DFT results

With r²SCAN+rVV10 with HSE06 band edges, we obtain for a LaTaO$_{4}$(100)/ZrOS(110) stack a valence band offset (LaTaO$_{4}$ relative to ZrOS) of -2.06 eV and a conduction band offset (LaTaO$_{4}$ relative to ZrOS) of -0.54 eV. With r²SCAN+rVV10 with HSE06 band edges, we obtain for Pm-3m BaZrO3(110) on Pnma LaYO3(100) a valence band offset (BaZrO$_{3}$ relative to LaYO$_{3}$) of -0.07 eV and a conduction band offset (BaZrO$_{3}$ relative to LaYO$_{3}$) of -1.75 eV. With r²SCAN+rVV10 with HSE06 band edges, we obtain for Cmc21 Sr2Nb2O7(010) on Pnma YScO3(001) a valence band offset (Sr$_{2}$Nb$_{2}$O$_{7}$ relative to YScO$_{3}$) of -1.90 eV and a conduction band offset (Sr$_{2}$Nb$_{2}$O$_{7}$ relative to YScO$_{3}$) of -4.15 eV. With r²SCAN+rVV10 with HSE06 band edges, we obtain for a TlF(001)/MgMoN$_{2}$(10$\bar{1}$0) stack a valence band offset (TlF relative to MgMoN$_{2}$) of -3.19 eV and a conduction band offset (TlF relative to MgMoN$_{2}$) of -0.97 eV. With r²SCAN+rVV10 with HSE06 band edges, we obtain for a CsF(100)/PbSe(100) stack a valence band offset (CsF relative to PbSe) of -4.03 eV. Calculations on a Sb$_{2}$Se$_{3}$(100)/K$_{2}$PdCl$_{6}$(110) stack with r²SCAN+rVV10 with HSE06 band edges yield a valence band offset (Sb$_{2}$Se$_{3}$ relative to K$_{2}$PdCl$_{6}$) of 1.46 eV and a conduction band offset (Sb$_{2}$Se$_{3}$ relative to K$_{2}$PdCl$_{6}$) of 0.66 eV. With r²SCAN+rVV10 with HSE06 band edges, we obtain for a PbSe(100)/Ag$_{2}$BaGeS$_{4}$(001) stack a valence band offset (PbSe relative to Ag$_{2}$BaGeS$_{4}$) of 0.52 eV. With r²SCAN+rVV10 with HSE06 band edges, we obtain for P63/mmc LiO(11-20) on Ia-3 Dy2O3(110) (remark: 4f levels left out) a valence band offset (LiO relative to Dy$_{2}$O$_{3}$) of 0.05 eV and a conduction band offset (LiO relative to Dy$_{2}$O$_{3}$) of -1.08 eV.